Mg5Pd2 [P63/mmc] was studied in DFT (r2SCAN), where its average Mg Bader charge equals 1.42 e and its average Pd Bader charge equals -3.56 e.